First-principles data

LaO6SbSc2 (R32, no. 155)
functional: GGA-PBE
heat of formation: -2.85 eV/atom

NbNiSi (F-43m, no. 216)
functional: r²SCAN
heat of formation: -0.42 eV/atom

rocksalt BiSe
functional: PBE+D3(BJ)
heat of formation: -0.19 eV/atom
experiment: BiSe (P-3m1): formation enthalpy -46.1 kJ/mol (298.15 K)

AuCl (I4/mmm)
functional: r2SCAN+D3(BJ)
heat of formation: 0.03 eV/atom
experiment: AuCl (I41/amd): formation enthalpy -35.2 kJ/mol (298 K)

SSe5Sn3 (P3m1, no. 156)
functional: r2SCAN+rVV10
remark: doubtful: it includes the strain energy of another functional's geometry
heat of formation: -0.45 eV/atom

VW3 (Cmmm)
functional: AM05
heat of formation: -0.06 eV/atom

Cd3SSe2 (Immm, no. 71)
functional: GGA-PBE
heat of formation: -0.49 eV/atom

ScGe2TaO6 (Fm-3m)
functional: MACE-MPA-0 (machine-learned potential)
heat of formation: -2.13 eV/atom

zinc-blende ZnS (F-43m)
functional: GGA-PBE
remark: doubtful: it includes the strain energy of another functional's geometry
heat of formation: -0.79 eV/atom
experiment: formation enthalpy -203 kJ/mol (β)

HfNbO8Zr2 (Cm, no. 8)
functional: SCAN
remark: doubtful: it includes the strain energy of another functional's geometry
heat of formation: -3.53 eV/atom

InGa2AlO6 (R3)
functional: LDA
remark: doubtful: it includes the strain energy of another functional's geometry
heat of formation: -2.38 eV/atom

ordered Mg0.25Cd0.5Hg0.25S (P3m1, no. 156)
functional: PET-OMat-S (machine-learned potential)
heat of formation: -0.71 eV/atom

ordered Mg0.2Zn0.8O (I-4m2, no. 119)
functional: GGA-PBEsol
heat of formation: -1.73 eV/atom

O2SSrZr (P4/mmm, no. 123)
functional: GGA-PBEsol
heat of formation: -2.76 eV/atom

CSiV2 (R-3m, no. 166)
functional: GGA-PBE
heat of formation: -0.46 eV/atom

ZrSi5N8 (I-4)
functional: GGA-PBE
heat of formation: -0.95 eV/atom

ClZr (R-3m, no. 166)
functional: PET-OMAD-S (machine-learned potential)
remark: doubtful: it includes the strain energy of another functional's geometry
heat of formation: -1.37 eV/atom
experiment: formation enthalpy -63 kcal/mol (single crystal, 298.15 K)

PbSrZr2O6 (Amm2)
functional: GGA-PBE
heat of formation: -2.89 eV/atom

Al2PAs (P-4m2)
functional: rSCAN
remark: doubtful: it includes the strain energy of another functional's geometry
heat of formation: -0.70 eV/atom

Mo2O3S3 (Cmm2, no. 35)
functional: LDA
remark: doubtful: it includes the strain energy of another functional's geometry
heat of formation: -1.15 eV/atom

Mg3Sb2 (Pn-3m, no. 224)
functional: GGA-PBEsol
heat of formation: -0.24 eV/atom
experiment: Mg3Sb2 (P-3m1): formation enthalpy -68 kcal/mol

CFe2Te (Pmc21, no. 26)
functional: GGA-PBE
remark: doubtful: it includes the strain energy of another functional's geometry
heat of formation: 0.62 eV/atom

Na2HfCr3O8 (R-3m)
functional: PBE+U
heat of formation: -2.53 eV/atom

Bi2FeLaO6 (R3, no. 146)
functional: SCAN
remark: doubtful: it includes the strain energy of another functional's geometry
heat of formation: -1.87 eV/atom